With TM, we obtain for Pd4Al3In5 in P-43m an energy of formation of -0.35 eV/atom.
With r2SCAN, we obtain for PdAuAgIn in Pmmm an energy of formation of -0.30 eV/atom.